Calculated properties

MoVS3Te [P3m1, trigonal], S_Mo⁰, 24-atom cell / LDA / DOS within ~0.4 eV of EF: 0.504 states/eV per atom / total magnetic moment per cell: 0.003 Bohr magnetons / largest local magnetic moment (spin contribution): 0.003 Bohr magnetons
Ti3IrSi4 [Pmc21, orthorhombic] / r2SCAN / DOS within ~0.4 eV of EF: 0.520 states/eV per atom